[transition-state theory on HSE06-D3(BJ)//r2SCAN+rVV10 with a CCSD(T) cluster correction] single-silanol-terminated (101) surface of α-cristobalite SiO2 with a hydroxyl density of 4.9 nm⁻², etch step (*CH2)SiF(CH3)2 + HCl(g) → *CH3 + SiClF(CH3)2(g) (HCl breaking the last Si-C back bond), simulation cell of 1.63 nm² (remark: r2SCAN+rVV10 missed its lab check on barriers): log10 of the rate of crossing the barrier in s⁻¹ (from the gas at 1 Torr, per free site, 25 °C) = -26.1, log10 of the rate of crossing the barrier in s⁻¹ (from the gas at 1 Torr, per free site, 250 °C) = -13.9, log10 of the rate of crossing the barrier in s⁻¹ (from the gas at 1 Torr, per free site, 600 °C) = -7.3, log10 of the rate constant of crossing the barrier in s⁻¹ (from the adsorbed state, 25 °C) = -22.3, log10 of the rate constant of crossing the barrier in s⁻¹ (from the adsorbed state, 250 °C) = -7.5, log10 of the rate constant of crossing the barrier in s⁻¹ (from the adsorbed state, 600 °C) = 0.3
[HSE06] monoclinic HfO2 (P21/c), F on O's site next to Ti on Hf's site, charge -1, spin 1, on the O site with 3 Hf at a mean 2.08 Å, about C1 symmetry, nucleus: Hf with 7 O at 2.06 to 2.25 Å, 4.0 Å from the atom with the most spin (remark: hardly checked against measurements for such a metal; the isotropic part lacks core polarization): isotropic ¹⁷⁷Hf hyperfine coupling a = 2.53 MHz, axial ¹⁷⁷Hf hyperfine coupling b (A∥ = a + 2b) = 0.21 MHz